compound & space group & case & method & result \\
\hline
PdPtF6 & R-3 & - & GGA-PBEsol & density of states within about 0.2 eV of the Fermi level 1.234 states/eV per atom \\
ScVAl2 & Pmmm & (110) surface, 9.1 Å film & r²SCAN & density of states within about 0.2 eV of the Fermi level 1.049 states/eV per atom \\
MoCoSi & F-43m & (110) surface, 5.9 Å film & GGA-PBE & density of states within about 0.2 eV of the Fermi level 0.622 states/eV per atom \\
VSn2S6 & C2/m & nanosheet, 2 layers & LDA & density of states within about 0.2 eV of the Fermi level 0.300 states/eV per atom; spin polarisation near the Fermi level 65.58 %; largest spin moment on one atom 1.123 μB \\